Computed values

Crystal; System; Functional; Remark; lg(k_rev/s⁻¹) at 300 °C, site-normalised, unit coverages
reaction Hf(cyclo[CCHCHCHCH])(CH3)2(Cp)* → Hf(CH3)2(Cp)* + cyclo[CCHCHCHCH]* on Si-terminated HfSi(210) (axes b < c < a); -; harmonic transition-state theory on rev-vdW-DF2; this method missed its lab check on barriers; -1.3
the reaction SiHI2* → SiI2* + H* on Si-terminated Mo3Si(110) precovered with 14.8 N per nm²; 1.35 nm² cell; harmonic transition-state theory on optB88-vdW//rev-vdW-DF2; "the same calculation in rev-vdW-DF2 missed its lab check on clean surfaces' barriers; the surface itself rearranges; the layer rearranges into a lower form than its reference; the layer has a lower arrangement that the search missed; counts from the reactant's rearranged layer; the top may be too high, as its layer is in a higher form than the reactant's; may include a further rebuilding of the surface; the products may have a lower form, or attract"; 13.1
reaction cyclo[C(CHCH2)CHCHCHCH]* → cyclo[C(CCH2)CHCHCHCH]* + H* on Ru/Si-terminated CsCl-type RuSi(110) precovered with 14.4 Si per nm²; periodic surface cell of 0.97 square nanometres; harmonic transition-state theory on rev-vdW-DF2; "this method missed its lab check on clean surfaces' barriers; the surface itself rearranges; the barrier may be too high, as the path starts above the reactants' lowest state; the layer rearranges into a higher form than its reference, and a lower one may exist"; 2.2
Mo(NH3)I4* dissociation to Mo(NH3)I3* and I* on the Mo/N termination of β-Mo2N(001); -; harmonic transition-state theory on RPBE//rev-vdW-DF2; "close to its periodic image, so may depend on the cell's size; no saddle, as the path falls straight to the products; a reactant or product has no intact minimum; further bonds break past the saddle"; 13.1